First-principles data

formula; method; remark; hole barrier from WSe₂ into YOBr [eV]
1L-YOBr/1L-WSe₂; r²SCAN+rVV10 with HSE06 band edges; this method failed a lab check: barrier for holes; 2.82